Simulation summary

WRh4Pt4 (space group I4/mmm), (100) surface, 8.2 Å film by MACE-MPA-0 (machine-learned potential) -> surface energy 2.2 J m-2
Sc3RuAl3Sn2 intermetallic (space group P-62m), (10-10) face, 18.0 Å film by DFT-PBEsol -> surface energy 1.3 J m-2
Ba3Ag2Sn2 intermetallic (space group C2/m), (010) face, 12.4 Å film by MACE-MPA-0 (machine-learned potential) -> surface energy 0.5 J m-2
magnesium cadmium mercury telluride (MgCd2Hg2Te5) (space group R3m), (11-20) face, 6.9 Å film by hybrid DFT (HSE06) -> surface energy 0.2 J m-2
Pd2Ag7 (space group P-31m), (10-10) surface, 17.0 Å film by PET-OMat-S (machine-learned potential) -> surface energy 1.0 J m-2
Y4ScCu5 (space group P4/mmm), (101) surface, 13.3 Å film by DFT-PBEsol -> surface energy 1.6 J m-2
YHfNi (space group P4/nmm), (100) surface, 13.3 Å film by DFT-PBEsol -> surface energy 1.7 J m-2
(110) Rb2TeO2F4 surface (space group C2/m), 20.7 Å film by DFT (r2SCAN) -> surface energy 0.2 J m-2
erbium manganese germanide (ErMn2Ge2) (space group I4/mmm), (100) face, 3.9 Å film by DFT (r2SCAN) (remark: doubtful) -> surface energy 1.3 J m-2
FeTa2O6 (space group C2/m), (010) surface, 5.6 Å film by hybrid DFT (HSE06) -> surface energy 1.0 J m-2
Nb2W3Mo4 (space group P-3m1), (0001) surface, 16.6 Å film by r2SCAN+SOC -> surface energy 3.5 J m-2
Tl2TeCl2Br4 (space group C2/m), (110) surface, 11.9 Å film by DFT-PBEsol -> surface energy 0.0 J m-2
palladium telluride (Pd3Te2) (space group Cmcm), (110) face, 14.8 Å film by PET-OMAD-S (machine-learned potential) -> surface energy 0.8 J m-2
MgAu8Al2 intermetallic (space group C2/m), (100) face, 13.8 Å film by DFT-PBEsol -> surface energy 1.1 J m-2
LuB12 (space group Fm-3m), (001) surface, 11.1 Å film by r2SCAN+rVV10 -> surface energy 4.2 J m-2
(110) PbSnSTe surface (space group P21/m), 11.0 Å film by PET-OMAD-S (machine-learned potential) -> surface energy 0.3 J m-2